Simulation summary

* ordered Hf0.5Ti0.5Si2 in F222: rev-vdW-DF2 (remark: doubtful: it includes the strain energy of another functional's geometry) formation energy -0.49 eV/atom